Computed values

Compound & Symmetry & Case & Theory & Remark & Result \\
\hline
extra O atom at an interstitial site near the amorphous Al$_2$O$_3$/amorphous SiO$_2$ interface & - & depth of 0.9 Å in amorphous Al$_2$O$_3$ from interface 2, 4 Al neighbor(s) in charge state +2, 4 Al neighbor(s) in charge state -2 & HISS & one site in one model; a metastable level in HSE06; the defect moves or rebonds away from this site; a charge may be bound only by the small cell; the same calculation in HSE06 missed its lab check & trap energy E$_T$ − E$_V$ for the 0/-1 transition, with respect to the a-Al$_2$O$_3$ valence band 2.42 eV; trap energy E$_T$ − E$_V$ for the -1/-2 transition, with respect to the a-Al$_2$O$_3$ valence band 1.63 eV \\
clean AlN(10$\bar{1}$0) slab & - & N atom (bonded to 2 C and Hf, and to Al of the surface; one of 3 alike) of intact adsorbed Hf(NMe2)4, 0.59 nm⁻² coverage & HSE06 ΔSCF on r2SCAN+rVV10 geometries & not checked against measurements; partly dissociated, with a bond stretched by over 18% & N 1s binding energy shift relative to N bonded to 2 C and one Hf in gas-phase TDMAH 0.59 eV \\
a-Si$_2$N$_2$O with 1.7 NH$_2$/nm², 3.4 OH/nm² and 3.4 NH/nm² & - & surface Si atom (bonded to O and 3 N, and to O of the adsorbate; 2.0 Å below the adsorbate-free surface's top heavy atom) beside intact adsorbed MeCHO, 0.85 nm⁻² coverage & PBEsol ΔSCF on r2SCAN+rVV10 geometries & its lab check passed, but had no case like this; one small patch, and a learned potential made the glass; the surface is metastable, as it has a lower form; at best metastable, as a reacted form is lower & Si 2p3/2 BE (vs. E$_{vac}$ of the adsorbate-free surface, one-point calibration to experiment) 107.08 eV; binding energy offset of the silicon 2p3/2 photoemission peak from the substrate's own peak 0.62 eV \\
interstitial H at the interface between SiO$_2$ and Si$_{0.75}$Ge$_{0.25}$(110) strained to the Si lattice & - & 9.5 Å inside the Si$_{0.75}$Ge$_{0.25}$ from interface no. 2, bonded to 2 Si for the +1 charge state, to 1 Si for the -1 charge state & r²SCAN & one site in one model; the same calculation in HSE06 missed its lab check & disproportionation energy U_eff for 2 D^q → D^(q+1) + D^(q−1), q = 0 -0.35 eV \\
gas-phase dissociative electron attachment e⁻ + InMe(NMe3) → In(NMe3)⁻ (as loosely held pieces) + CH3 & - & - & ωB97M-V//ωB97X-D3(BJ) & not checked against measurements & 0 K thermochemical limit for the reaction 2.33 eV \\
Si on Ga's site near the interface of Si3N4 on the polar faces of Al0.25Ga0.75N & - & 3.2 Å into the Al0.25Ga0.75N from interface 1, the metal face, (0001), of Al0.25Ga0.75N against Si3N4 & TASK & one site in one model; shallow levels aren't counted & energetically favoured charge state with E$_F$ at the top of the Al$_{0.25}$Ga$_{0.75}$N valence band 1 e; most stable defect charge when the Fermi energy is at the bottom of the Al$_{0.25}$Ga$_{0.75}$N conduction band -1 e \\
monoclinic gallium oxide & - & In–vacancy defect pair (InGa–VO), charge +1, spin 1/2, on the Ga site with 4 O at a mean 1.84 Å and the O site with 3 Ga at a mean 1.91 Å, about Cs symmetry, nucleus: In with 3 O at 2.05 to 2.07 Å, part of the defect and with the most spin & HSE06 & this charge is never the stable one & NQCC of ¹¹⁵In 86.7 MHz; asymmetry parameter η 0.04; Voronoi atomic spin population ρ 0.439 electrons; integrated s spin density inside the atomic PAW sphere 0.164 electrons; local p-channel spin population (PAW-sphere projection) 0.115 electrons; d-projected spin magnetization within the atom's PAW sphere 0.001 electrons \\
Al$_7$GaN$_8$ & Cm & K substitutional on Ga (KGa), alloy with ordered site occupancies & DD-RSH-CAM & - & transition level ε(2+/+) measured from the VBM 1.17 eV; transition level ε(2+/+) measured down from the CBM 4.82 eV; transition level ε(+/0) measured from the VBM 1.86 eV; donor ionization energy (+/0) 4.13 eV; acceptor ionization energy (0/-) 2.36 eV; transition level ε(0/-) measured down from the CBM 3.63 eV \\
Be-doped GaAlAs$_2$ (P-4m2, 1.4×10²¹ cm⁻³, 12.5% of Ga sites substituted) & - & ordered alloy, periodic dopants in charge state q = 0, undoped lattice parameters from r2SCAN, w/o SOC & LAK on r2SCAN geometries & not checked against measurements & band velocity renormalization v/v$_{undoped}$ at the Fermi surface (corrected for Brillouin-zone folding) 0.99; spectral weight of the band crossing E$_F$ after unfolding 97 %; Be contribution to the band at the Fermi level 1.9 %; replaced-atom character of the undoped band at the Fermi surface 2.0 % \\
amorphous GaZnO_x (Ga/Zn = 2/1) & - & Zn atom (bonded to 4 O at 1.90 to 2.09 Å), no defects, quench #8 & r2SCAN with semicore states & such values missed their lab check; a learned potential made the glass & ⁶⁷Zn quadrupole coupling C_Q (eQV_zz/h) 26.3 MHz \\
interstitial H in amorphous In-Ga-Zn oxide (In:Ga:Zn = 1:4:1) & - & 174-atom sample no. 7 & r2SCAN + transition-state theory & a learned potential made the glass; the activation energy is too high, to judge by measurements & base-10 logarithm of the defect diffusivity in cm²/s at 100 °C in the +1 charge state -17.9 \\
reaction Al(CH3)* → Al* + CH3* on Al/Cu-terminated η2-CuAl(001) (axes b < c < a) & - & - & harmonic transition-state theory on r2SCAN+rVV10//rev-vdW-DF2 & the same calculation in rev-vdW-DF2 missed its lab check on barriers & log10 k$_{fwd}$ (s⁻¹) at 200 °C 7.3; log10 k$_{fwd}$ (s⁻¹) at 300 °C 8.1; log10 k$_{fwd}$ (s⁻¹) at 400 °C 8.7; log10 of the reverse rate constant in s⁻¹ at 300 °C, per site at unit coverages 7.7 \\
zinc-blende SiGe & F-43m & Nb on Si's site, an ordered alloy, charge -1, spin 1, about Td symmetry, nucleus: Si with 4 Ge at 2.40 Å, 6.79 Å from the atom with the most spin, mean of 12 alike, the lower in isotropic coupling's size of 2 such & r2SCAN on HSE06 geometries & the isotropic part lacks core polarization & ²⁹Si isotropic hyperfine coupling constant -0.77 MHz; ²⁹Si dipolar hyperfine coupling T (A∥ = a$_{iso}$ + 2T) -0.04 MHz \\
gaseous SO2Br & - & name: bromodioxosulfur & G0W0@ωB97X-D3(BJ)//ωB97X-D3(BJ) & not checked against measurements & E$_B$ of occupied level 1 (numbered from the HOMO, degenerate levels grouped) 10.8 eV; E$_B$ of occupied level 2 (numbered from the HOMO, degenerate levels grouped) 11.7 eV; E$_B$ of occupied level 3 (numbered from the HOMO, degenerate levels grouped) 12.0 eV; E$_B$ of occupied level 4 (numbered from the HOMO, degenerate levels grouped) 13.1 eV; E$_B$ of occupied level 5 (numbered from the HOMO, degenerate levels grouped) 13.1 eV; E$_B$ of occupied level 6 (numbered from the HOMO, degenerate levels grouped) 13.6 eV \\
bare rutile SnO2(110) & - & ordered monolayer of the carboxylic acid C12H22O2 (R-COOH → RCOO* + H*, R = undec-10-enyl, H* on a surface anion), 2.33 molecules per nm², 1 per cell & optB88-vdW on rev-vdW-DF2 geometries & this kind of calculation missed its lab check; sensitive to the slab's thickness; such changes were mostly too negative & work function change upon coating (vacuum level shift, no band bending) -1.93 eV \\
rutile (titanium dioxide) & - & Re substitutional on Ti (ReTi), total magnetic moment 2 μB for q = +1 and 3 μB for q = 0, metastable configuration at q = +1 & HISS & depends on the cell's size; such values missed their lab check & vertical PL energy, conduction band electron captured by the defect at q = +1 0.52 eV; vertical optical ionization energy, electron to the conduction band, initial charge state 0 2.45 eV \\
amorphous GaZnO_x (Ga/Zn = 1/5) & - & O atom (bonded to 1 Ga and 3 Zn; 2.70 Å from the defect) at interstitial H (charge -1; as a hydroxyl; nearest metals Zn at 2.4 Å, Zn at 2.5 Å, Zn at 2.5 Å, Zn at 2.6 Å and Ga at 2.8 Å) & HSE06 on r2SCAN geometries & such values missed their lab check; a learned potential made the glass; metals trap two of the electrons, and in HSE06 such forms are almost never as stable as charge +1; includes a lasting rearrangement of the glass & ¹⁷O NMR quadrupolar coupling parameter C_Q 3.28 MHz \\
HZO (HfZrO$_4$) & Pc & C–Ga defect pair (CO–GaHf), polar orthorhombic phase, Hf and Zr in alternate (001) planes, charge -3, on the O site with 2 Hf at 2.12 to 2.24 Å and 2 Zr at 2.15 to 2.26 Å, atom: Zr with 6 O at 2.11 to 2.30 Å and 1 C at 2.15 Å, 2.2 Å from the defect & r2SCAN ΔSCF & such values missed their lab check, which had only other elements & Zr 3d XPS chemical shift relative to the defect-free host -1.73 eV; Zr 3d initial-state CLS vs. defect-free bulk -1.33 eV; final-state contribution to the Zr 3d core-level shift relative to the perfect crystal -0.40 eV \\
a-In–Ga–Zn–O with cation ratio In:Ga:Zn = 1:3:6 & - & In atom (bonded to 5 O at 2.05 to 2.17 Å), no defects, quench #8 & LAK on r2SCAN geometries & such values missed their lab check, which had only other elements; a learned potential made the glass & C_Q(¹¹⁵In) -147 MHz \\
electron-impact ion-pair formation WCl$_5$(THF) → WCl$_4$(THF)⁺ + Cl⁻ in the gas phase & - & thf: tetrahydrofuran & B2GP-PLYP-D3(BJ)//ωB97X-D3(BJ) & not checked against measurements & 0 K thermochemical limit for the reaction 6.51 eV \\
Al$_3$Ni$_2$ & P$\bar{3}$m1 & free-standing 0.66 nm diameter [2-1-10] nanowire, Al$_6$Ni$_4$ per period, 10 atoms in total & RPBE on rescaled r2SCAN geometries & this method missed its lab check on elements' work functions & electron work function 4.17 eV \\
Mo(CH$_2$CHCHCH$_2$)$_3$ adsorbed on NH-precovered Mo(110) with 9.1 NH per nm² & - & 1.75 nm² surface supercell & optB88-vdW//rev-vdW-DF2 & the same calculation in rev-vdW-DF2 missed its lab check on clean surfaces; an adsorbed state may be short-lived; the layer has a lower arrangement that the search missed & adsorption energy ΔE$_{ads}$ (exothermic negative) -1.40 eV \\
an extra F atom in amorphous Ta75Si25 & - & in one cell, at the highest saddle of the easiest endless path, with nearby atoms Ta 2.10, Ta 2.11, Ta 2.47 Å away, without zero-point energy & PBEsol on rescaled r2SCAN geometries & not checked against measurements; for H in metallic glasses such barriers are mostly above the measured ones; a learned potential made the glass & activation energy of permeability (per atom, from F$_2$ gas) -0.56 eV; energy barrier to diffusion E$_{diff}$ 1.55 eV \\
pristine surface of amorphous Al$_2$O$_3$ & - & surface Al atom (bonded to 3 O, and to Cl of the adsorbate; 0.5 Å below the adsorbate-free surface's top heavy atom) beside intact adsorbed AlCl3, 0.90 nm⁻² coverage & r2SCAN on r2SCAN+rVV10 geometries & one small patch, and a learned potential made the glass; partly dissociated, with a bond stretched by over 18%; a bond of the surface opens & ground-state Bader charge of Al 2.46 e; Bader charge on Al in the core-hole state, including the charge of the hole 2.85 e \\
monoclinic (P21/c) ZrO2 with Ga on 3.12% of the cation sites and V on 3.12% of the cation sites & - & stress-free, one quasi-random Zr30GaVO64 cell & HSE06 & - & mean static relative permittivity at constant strain 20.4; minimum principal value of the static relative permittivity tensor at fixed strain 16.8; intermediate principal static dielectric constant (strain-clamped) 21.0; highest principal component of the static clamped-strain permittivity 23.4 \\
RuAl(110) with a terrace Cl coverage of 6.0 nm⁻² & - & etch step *RuCl3 + *Cl → RuCl4(g) (the Ru is an adatom, and takes Cl from the terrace), surface unit cell of 1.00 nm² & r2SCAN+rVV10 & not checked against measurements; r2SCAN+rVV10's magnetism here may be an artefact & reaction energy excluding product desorption -0.17 eV \\
polar orthorhombic hafnium oxide & Pca2$_1$ & F–Mg defect pair (FO–MgHf), charge 0, spin 1/2, on the O site with 3 Hf at a mean 2.10 Å, about C1 symmetry, nucleus: O with 2 Hf at 2.00 to 2.09 Å and 1 Mg at 2.16 Å, 2.62 Å from the atom with the most spin & HSE06 & this charge is never the stable one; the electron may be partly the host's own & ¹⁷O Fermi contact term -9.51 MHz; uniaxial hyperfine constant b of the oxygen-17 nucleus (A∥ = a + 2b) -8.42 MHz; ¹⁷O quadrupole coupling constant -1.24 MHz; asymmetry parameter η 0.66; Voronoi atomic spin population ρ 0.047 electrons; integrated s spin density inside the atomic PAW sphere 0.002 electrons \\
amorphous InGaO_x (In/Ga = 2/1) & - & H atom (of a hydroxyl; nearest O at 0.985 and 1.84 Å; its O has In at 2.13 Å (which has 6 O), In at 2.16 Å (6 O)) at interstitial H (charge +1; as a hydroxyl; nearest metals In at 2.5 Å, In at 2.6 Å, In at 2.7 Å, In at 2.7 Å and Ga at 3.2 Å) & HSE06 on r2SCAN geometries & such values missed their lab check, which had only other elements; a learned potential made the glass & C_Q (e²qQ/h) of ²H 0.234 MHz; electric field gradient asymmetry parameter 0.05 \\
Si(100)-(2×1), with one F on each dimer atom & - & Si atom (in C6H15O3Si; bonded to 3 O, and to F of the surface) of reacted Si(OEt)4 (split into C6H15FO3Si (with F from the slab, with no bond to the surface) and C2H5O (on Si)), coverage 0.85 per nm² & r2SCAN on r2SCAN+rVV10 geometries & other products may be lower & ground-state Bader charge of Si 3.22 e; Bader charge on Si in the core-hole state, including the charge of the hole 3.47 e; adsorbate Bader electron gain in the core-hole state (overstates charge transfer) 0.19 \\
bond-cleaving attack of F⁻ in water on the Mo–N bond of MoO$_2$(OH)-NHMoO$_2$OH (a model cluster for an oxidized Mo nitride surface) & - & 3 extra explicit H2O, [etchant] = 1 M, incoming ligand coordinates to the metal first & B3LYP-D4/C-PCM & this method missed its lab check; the metal has fewer neighbors than in many solids, so may react far more easily than its film; the metal may hold too few waters; ωB97M-V's barriers on metals are below measured ones; forms with a further bridge, which can be much lower, were left out & free energy rise between the two structures that determine the ωB97M-V barrier (25 °C) 5.8 kJ/mol \\
amorphous InGaO_x (In/Ga = 1/2) & - & O atom (bonded to 1 In and 2 Ga; 3.09 Å from the defect) at an O vacancy (charge 0; the missing O was bonded to 1 In and 2 Ga; nearest metals Ga at 1.7 Å, In at 1.8 Å, Ga at 2.4 Å, Ga at 3.4 Å and Ga at 3.4 Å) & HSE06 on r2SCAN geometries & such values missed their lab check; a learned potential made the glass; it may ionize in a larger cell & ¹⁷O NMR quadrupolar coupling parameter C_Q -4.44 MHz \\
Si dangling bond (backed by three Si) with added H near the interface of HfO2/SiO2 on Si(001) & - & distance from interface 4 0.7 Å, within Si, underside (001) face adjoining SiO$_2$ & r²SCAN & one site in one model; a lower structure may be missing; the same calculation in HSE06 missed its lab check & binding energy referenced to interstitial hydrogen 6.5 Å inside the silicon (positive when bound, Fermi level at the silicon valence band edge) 2.01 eV; E$_b$ (relative to H_i at 6.5 Å depth in Si, E$_F$ = E$_V$ + E$_g$/2 of Si, positive if bound) 2.39 eV; BE vs. interstitial H at depth 6.5 Å in Si (E$_F$ at Si CB edge, positive = bound) 2.15 eV \\